gaseous Mo(EtCp)(NO), name: (ethylcyclopentadienyl)(nitrosyl)molybdenum; G0W0@ωB97X-D3(BJ)//ωB97X-D3(BJ) (remark: not checked against measurements; a ground state's spin is unsure); binding energy of occupied level 31, counted from the highest, with levels of like energy grouped: 27.2 eV; binding energy of occupied level 32, counted from the highest, with levels of like energy grouped: 33.1 eV
gaseous Cu(hfac)2, name: bis(hexafluoroacetylacetonato)copper; G0W0@ωB97X-D3(BJ)//ωB97X-D3(BJ) (remark: not checked against measurements); binding energy of occupied level 31, counted from the highest, with levels of like energy grouped: 17.1 eV; binding energy of occupied level 32, counted from the highest, with levels of like energy grouped: 17.1 eV; binding energy of occupied level 33, counted from the highest, with levels of like energy grouped: 17.3 eV; binding energy of occupied level 34, counted from the highest, with levels of like energy grouped: 17.5 eV; binding energy of occupied level 35, counted from the highest, with levels of like energy grouped: 17.9 eV; binding energy of occupied level 36, counted from the highest, with levels of like energy grouped: 18.0 eV
gaseous GaMe(hfac), name: (hexafluoroacetylacetonato)(methyl)gallium; G0W0@ωB97X-D3(BJ)//ωB97X-D3(BJ) (remark: not checked against measurements); binding energy of occupied level 31, counted from the highest, with levels of like energy grouped: 27.7 eV; binding energy of occupied level 32, counted from the highest, with levels of like energy grouped: 31.9 eV; binding energy of occupied level 33, counted from the highest, with levels of like energy grouped: 32.3 eV; binding energy of occupied level 34, counted from the highest, with levels of like energy grouped: 37.8 eV; binding energy of occupied level 35, counted from the highest, with levels of like energy grouped: 40.5 eV